## Pb6SeS2Te3 [P31m]
DFT-PBE results
density: 6.157 g/cm³
mean distance to the nearest neighbour: 2.944 Å
lattice constant a: 9.239 Å
lattice constant c: 6.454 Å
mean distance from the Pb site to its 4 nearest neighbours: 3.064 Å

## Pb4Sn3Ge [P-43m]
DFT-r2SCAN results
density: 7.069 g/cm³
mean distance to the nearest neighbour: 2.837 Å
lattice constant a: 6.660 Å
mean distance from the Pb site to its 4 nearest neighbours: 2.885 Å

## Li2BiSbO6 [P4/m]
DFT-r2SCAN results
density: 6.131 g/cm³
mean distance to the nearest neighbour: 2.063 Å
lattice constant a: 5.460 Å
lattice constant c: 4.003 Å
mean distance from the Sb site to its 6 nearest neighbours: 1.981 Å

## GaSnO2 [R-3m], at a pressure of 7.5 GPa
DFT-r2SCAN results
density: 7.488 g/cm³
mean distance to the nearest neighbour: 2.191 Å
mean distance from the O site to its 6 nearest neighbours: 2.334 Å

## BaCdBiF [P4/nmm]
DFT-PBEsol results
density: 7.626 g/cm³
mean distance to the nearest neighbour: 2.828 Å
lattice constant a: 4.633 Å
lattice constant c: 9.692 Å
mean distance from the Bi site to its 4 nearest neighbours: 2.978 Å

## Al2AsSb [R3m]
DFT-PBE results
density: 3.890 g/cm³
mean distance to the nearest neighbour: 2.541 Å
lattice constant a: 4.227 Å
lattice constant c: 20.75 Å
mean distance from the Al site to its 4 nearest neighbours: 2.592 Å

## SnGeS2 [R-3m]
DFT-PBE results
density: 4.746 g/cm³
mean distance to the nearest neighbour: 2.784 Å
lattice constant a: 3.976 Å
lattice constant c: 19.59 Å
mean distance from the S site to its 6 nearest neighbours: 2.818 Å

## Cd2Pb2S3Se [P3m1]
DFT-PBEsol results
density: 5.704 g/cm³
mean distance to the nearest neighbour: 2.647 Å
lattice constant a: 4.198 Å
lattice constant c: 15.54 Å
mean distance from the Pb site to its 4 nearest neighbours: 2.868 Å

## MgPtO2 [R-3m]
DFT-PBE results
density: 9.418 g/cm³
mean distance to the nearest neighbour: 2.174 Å
lattice constant a: 3.124 Å
lattice constant c: 15.73 Å
mean distance from the Pt site to its 6 nearest neighbours: 2.361 Å

## Sn2CSi5 [Cm]
DFT-PBE results
density: 3.932 g/cm³
mean distance to the nearest neighbour: 2.204 Å
lattice constant a: 7.829 Å
lattice constant b: 7.846 Å
lattice constant c: 5.366 Å
β of the conventional cell: 92.52 °

## Co2Pd2SiGe [P-6m2]
DFT-PBEsol results
remark: not the ground state
density: 9.433 g/cm³
mean distance to the nearest neighbour: 2.429 Å
lattice constant a: 4.113 Å
lattice constant c: 5.185 Å
mean distance from the Pd site to its 11 nearest neighbours: 2.595 Å

## tin diselenide [Ibam]
r2SCAN+D3(BJ) results
density: 4.665 g/cm³
mean distance to the nearest neighbour: 2.553 Å
lattice constant a: 6.358 Å
lattice constant b: 9.315 Å
lattice constant c: 6.651 Å
mean distance from the Sn site to its 4 nearest neighbours: 2.553 Å
expt.: SnSe2 (trigonal, P-3m1): density = 6.01 g/cm³